Calculated properties

hcp Co, substitutional Ga (Ga_Co), 1 out of 36 by PET-OMat-S (machine-learned potential) → substitution energy -0.40 eV
gamma′-Ni3Al (space group Pm-3m), Ni-site Pt (Pt_Ni), 1 out of 24 by r2SCAN+rVV10 → substitution energy -0.50 eV
V2CrS6 (space group P-1), Cr-site In (In_Cr), 1 out of 4 by r2SCAN+D3(BJ) (remark: doubtful) → substitution energy 1.70 eV
LaMnAl3 (space group R-3m), Mn-site Mg (Mg_Mn), 1 out of 7 by HSE06 → substitution energy 1.60 eV
alpha-P3N5 (space group C2/c), C substituting for N (site 2 of 3), 1 in 20 by PBEsol → substitution energy 3.85 eV
Sr2HgP2 (space group Cmc2_1), P-site Te (Te_P) (8-fold site), 1 out of 12 by HSE06 (remark: doubtful) → substitution energy -0.01 eV
Mn2CoIn (space group F-43m), Zn substituting for Co, 1 in 8 by PBEsol (remark: doubtful) → substitution energy 0.38 eV
Ba4As (space group R-3m), Rb substituting for Ba (12-fold site), 1 in 28 by PBEsol → substitution energy -0.04 eV
TaNbRu6 (space group I4/mmm), Pb substituting for Ta, 1 in 4 by HSE06 → substitution energy 3.18 eV
Ga3AlPAs3 (space group Pmm2), Al-site Zn (Zn_Al), 1 out of 4 by r2SCAN+SOC (remark: doubtful) → substitution energy 1.14 eV
ZnHfN2 (space group I-42d), N-site C (C_N), 1 out of 16 by MACE-MPA-0 (machine-learned potential) → substitution energy 2.74 eV
LaGa3 (space group P63/mmc), Pb substituting for Ga, 1 in 18 by PET-OMat-S (machine-learned potential) → substitution energy 0.61 eV
Co3Zn2Ge2 (space group R-3m), Co-site Pd (Pd_Co) (11-fold site), 1 out of 12 by r2SCAN+rVV10 → substitution energy -0.57 eV
chalcopyrite ZnSiAs2, Si-site Be (Be_Si), 1 out of 8 by HSE06 (remark: doubtful: it includes the strain energy of another functional's geometry) → substitution energy 1.50 eV
Mg9In2Al (space group P4/mmm), Mg-site Cd (Cd_Mg) (site 1 of 4), 1 out of 36 by PBEsol → substitution energy -0.11 eV
A15 Cr3Ge, Ge-site Al (Al_Ge), 1 out of 8 by PET-MAD-S 1.6 (machine-learned potential) → substitution energy -0.04 eV
TaNbCo3Cu (space group R3m), Ta-site Hf (Hf_Ta), 1 out of 4 by PBEsol → substitution energy -0.51 eV
Mg3WN4 (space group Pmn2_1), W-site Ta (Ta_W), 1 out of 4 by PBEsol → substitution energy 0.91 eV
Sc3In2GaN6 (space group P-3m1), N-site O (O_N) (next to 3 Ga and 3 In), 1 out of 18 by r2SCAN+D3(BJ) → substitution energy -2.64 eV
Al4AsSb3 (space group I-42m), Al-site Zn (Zn_Al) (site 1 of 2), 1 out of 16 by PBEsol → substitution energy 0.69 eV
Cu3Au-type Ni3Sn, Sn-site Zr (Zr_Sn), 1 out of 8 by HSE06 (remark: doubtful: it includes the strain energy of another functional's geometry) → substitution energy -1.09 eV
Ti3AgCu4 (space group Pmm2), Ni substituting for Ag, 1 in 4 by r2SCAN+rVV10 → substitution energy -0.61 eV
Ti12AgZn3 (space group P4/mmm), Zn-site Cu (Cu_Zn) (site 2 of 2), 1 out of 6 by r2SCAN → substitution energy 0.61 eV
Mg2SiO4 (space group P-3m1), Si-site Cr (Cr_Si), 1 out of 6 by MS2 (remark: doubtful: it includes the strain energy of another functional's geometry) → substitution energy 3.13 eV